Calculated properties

Calculations on an O atom (of a hydroxyl; neighbours Zn at 2.03 Å (which has 4 O), Zn at 2.11 Å (4 O), Zn at 2.12 Å (4 O); H at 0.971 Å; 0.97 Å from the defect) at interstitial H (charge +1; as a hydroxyl; nearest metals Zn at 2.5 Å, Zn at 2.6 Å, Zn at 2.6 Å, In at 2.7 Å and In at 3.2 Å) in amorphous InGaZnO4 of low density (5.24 g/cm³) (1 eV broadening, energy scale calibrated to ZnO's measured peak) with r2SCAN with a full core hole (remark: such values missed their lab check; a learned potential made the glass; includes a lasting rearrangement of the glass) yield an onset of the O K-edge absorption (where the cross-section reaches 0.25 Mb) of 533.44 eV, a centroid of the O K-edge absorption (over 528 to 548 eV) of 539.03 eV, a peak energy of the O K-edge absorption (1st of 2 peaks) of 535.9 eV and a peak energy of the O K-edge absorption (2nd of 2 peaks) of 537.6 eV.